Computed values

## AlB (R3m, No. 160)
DFT-r2SCAN results
formation energy from the elements: 0.05 eV/atom

## Eu$_2$Pd$_3$AuGa$_4$ (P$\bar{4}$m2, No. 115)
DFT-r2SCAN results
formation energy from the elements: -0.73 eV/atom

## YMoF$_6$ (R$\bar{3}$, No. 148)
DFT-r2SCAN results
formation energy from the elements: -3.48 eV/atom

## layered LiMoO$_2$ (R$\bar{3}$m, No. 166)
r2SCAN+rVV10 results
formation energy from the elements: -2.05 eV/atom

## Zr5Co (Cmcm), no spin
DFT-r2SCAN results
formation energy from the elements: -0.02 eV/atom

## CsK$_2$Au$_7$ (Cmmm, No. 65)
DFT-r2SCAN results
formation energy from the elements: -0.30 eV/atom

## SrS$_3$ (strontium trisulfide) (Aea2, No. 41)
DFT-HSE06 results
formation energy from the elements: -1.12 eV/atom

## CuNi$_3$O$_6$ (P1, No. 1)
DFT-r2SCAN results
formation energy from the elements: -0.95 eV/atom

## CaLa$_2$H$_8$ (Immm, No. 71)
DFT-r2SCAN results
formation energy from the elements: -0.69 eV/atom

## RuPSe (P21/c)
DFT-r2SCAN results
formation energy from the elements: -0.54 eV/atom

## ordered MgSe$_{0.2}$S$_{0.8}$ (I4/mmm, No. 139)
r2SCAN+rVV10 results
formation energy from the elements: -1.64 eV/atom

## Ba$_2$NpMoO$_6$ (I4/m, No. 87)
r2SCAN+U results
formation energy from the elements: -3.09 eV/atom

## Hf$_2$CoIn (Fm$\bar{3}$m, No. 225)
DFT-r2SCAN results
formation energy from the elements: -0.17 eV/atom

## Ag2HgSnTe3S (No. 8)
r2SCAN+rVV10 results
formation energy from the elements: -0.17 eV/atom

## ordered Sr$_{0.5}$Ca$_{0.5}$Te (R$\bar{3}$m, No. 166)
DFT-r2SCAN results
formation energy from the elements: -1.98 eV/atom

## 1T''-vanadium ditelluride
r2SCAN+rVV10 results
formation energy from the elements: -0.45 eV/atom